| crystal | symmetry | case | method | remark | result |
|---|---|---|---|---|---|
| gaseous Zr(OEt)4⁻ | - | doublet, anion of: tetraethoxozirconium | ωB97X-D3(BJ) | the ion is at best metastable | shortest Zr-O distance (center to ligand) 2.019 Å; longest Zr-O distance (center to ligand) 2.041 Å; smallest O-Zr-O angle 89 degrees; largest O-Zr-O angle 151 degrees |
| gaseous Zr(OMe)4⁺ | - | doublet, cation of: tetramethoxozirconium | ωB97X-D3(BJ) | - | shortest Zr-O distance (center to ligand) 1.889 Å; longest Zr-O distance (center to ligand) 2.238 Å; smallest O-Zr-O angle 103 degrees; largest O-Zr-O angle 115 degrees |
| O₂Zr | No. 137 | tetragonal structure, in tension along [001], other stresses relaxed | DFT-r2SCAN | past the first instability in r2SCAN | shortest Zr-O distance (among the unstrained crystal's neighbours, at the highest stress) 2.02 Å; longest Zr-O distance (among the unstrained crystal's neighbours, at the highest stress) 2.76 Å |